DFT results

Pd₄V₃Ta [No. 107] by PET-OMat-S (machine-learned potential) -> energy of formation -0.2 eV/atom
Zn₂Au₂LaMg [No. 12] by DFT (PBEsol) -> elastic Debye temperature 171.1 K
TiHf₅N₅ [No. 12], neutral missing N atom (site 2 of 3), 33-atom host supercell, chemical potentials taken from the elemental phases by BEEF-vdW (remark: doubtful: it includes the strain energy of another functional's geometry) -> defect formation energy 3.2 eV
ilmenite-type LiNbO3 [R-3] by optB88-vdW -> bulk modulus 84 GPa; vs experiment: LiNbO3 (R3c): bulk modulus 112 GPa
rhombohedral Ge₄Sb₂Te₇, neutral missing Ge atom (site 2 of 2), 52-atom host supercell, chemical potentials taken from the elemental phases by r2SCAN+rVV10+SOC (remark: doubtful: it includes the strain energy of another functional's geometry) -> defect formation energy -0.1 eV
Cu2HgSnTe4 [I-42m], Tl substituting for Hg, 1 in 5 by DFT (r2SCAN) -> lattice constant a 6.280 Å, lattice constant c 12.40 Å, change in volume per atom 0.815 %
Na4AgI5 [R-3m], neutral I vacancy (site 1 of 3), 30-atom cell by DFT (r2SCAN) -> net spin moment of the cell 1 μB, largest spin moment on one atom 0.031 μB
Fe4Rh5Cu [P4/mmm], (101) surface, 8.8 Å film by r2SCAN+rVV10 (remark: doubtful: it includes the strain energy of another functional's geometry) -> surface energy 2.8 J/m2
AgYBaS₂Se [No. 63], neutral missing Ba atom, 36-site supercell by r2SCAN+rVV10 -> computed widest gap near the Fermi level 2.020 eV, computed gap between filled and empty levels 0.000 eV
Zr2ZnIn [I4/mmm], (100) surface, 8.7 Å film by r2SCAN+SOC -> density of states within about 0.2 eV of the Fermi level 0.896 states/eV per atom
(010)-oriented Al₂GaAs₂Sb surface [No. 44], 18.5-Å-thick slab by hybrid DFT (HSE06) -> computed smallest direct gap 1.752 eV
IrRb₄O₄ [No. 87], neutral missing O atom, 36-atom host supercell, chemical potentials taken from the elemental phases by SevenNet-0 (machine-learned potential) (remark: not the ground state) -> defect formation energy 2.7 eV
(110)-oriented Cu₃Ag surface [No. 123], 5.7-Å-thick slab by DFT (r2SCAN) -> work function 4.6 eV
(010)-oriented Bi₂AgS₃Cl surface [No. 11], 7.9-Å-thick slab by HSE06@PBE -> ionization energy 5.9 eV
ZnNi₆Ru [No. 123] by DFT (LDA) -> density of states within about 0.4 eV of the Fermi level 1.420 states/eV per atom
Ti₂Ca₂BaH₁₄ [No. 139], neutral missing H atom (2-fold site), 38-atom host supercell, chemical potentials taken from the elemental phases by PET-OMat-S (machine-learned potential) -> defect formation energy 0.4 eV
(100)-oriented MoV₈ surface [No. 139], 17.9-Å-thick slab by r2SCAN+SOC (remark: doubtful: it includes the strain energy of another functional's geometry) -> surface energy 2.7 J/m2
GaAu₂Zr, slab cut parallel to the (110) plane, ~9 Å thick, outermost Au replaced by Ag by DFT (LDA) -> density of states within about 0.2 eV of the Fermi level 0.604 states/eV per atom
CdSiP₂ chalcopyrite by DD-RSH-CAM -> computed widest gap near the Fermi level 2.015 eV, computed gap between filled and empty levels 2.015 eV; vs experiment: band gap 2.2 eV (chalcopyrite, 0 K)
Ba8IrO2 [P-1], neutral Ba vacancy (11-fold site), 33-atom cell by hybrid DFT (HSE06) -> density of states within about 0.4 eV of the Fermi level 0.719 states/eV per atom
VNbO₅ [No. 129] by DFT (LDA) -> hole mass (harmonic mean over directions) 2.097 m_e
RbKMoCl4Br2 [C2] by DFT (LDA) -> density of states within about 0.4 eV of the Fermi level 0.424 states/eV per atom, spin polarisation near the Fermi level 98.50 %, largest spin moment on one atom 1.811 μB
ordered Hf₀.₅Zr₀.₅CoZn [No. 6] by vdW-DF2 -> density of states within about 0.4 eV of the Fermi level 0.604 states/eV per atom
(100)-oriented Mn₄NbP₂ surface [No. 136], 6.7-Å-thick slab by DFT (r2SCAN) (remark: doubtful) -> work function 3.8 eV
(101)-oriented NbZrN surface [No. 129], 9.1-Å-thick slab by DFT (PBEsol) -> surface energy 2.8 J/m2
(001)-oriented AuRa₂O₃ surface [No. 71], 13.4-Å-thick slab by DFT (r2SCAN) -> surface energy 0.5 J/m2
ZnCa₂SrN [No. 123], neutral missing Zn atom, 30-site supercell by r2SCAN+SOC -> density of states within about 0.4 eV of the Fermi level 0.653 states/eV per atom
ordered Mg₀.₅Cd₀.₂₅Zn₀.₂₅O [No. 123], neutral missing Mg atom (site 1 of 2), 32-site supercell by hybrid DFT (HSE06) -> computed widest gap near the Fermi level 1.976 eV, computed gap between filled and empty levels 0.000 eV, net spin moment of the cell 1.998 μB, largest spin moment on one atom 0.276 μB
V₂ZnO₆ [No. 5], Pd atom occupying a Zn lattice site, substitution level 1/4 by AM05 (remark: doubtful: it includes the strain energy of another functional's geometry) -> substitution energy 2.3 eV
alpha-Mg₃N₂, Na atom occupying a Mg lattice site, substitution level 1/24 by r2SCAN+rVV10 -> net spin moment of the cell 1 μB, largest spin moment on one atom 0.367 μB
Al₆Cu₃Ni [No. 156] by MS-PBEl -> computed band gap 0.0 eV
(100)-oriented BiScO₃ surface [No. 62], 8.8-Å-thick slab by r2SCAN+D3(BJ)-ATM -> ionization energy 5.7 eV